DFT results

Q: What does r²SCAN give for Zr3Ti3Cr6Ge5Si (space group P-62m)?
A: The modulus of rigidity is 93 GPa and the E-modulus is 223 GPa.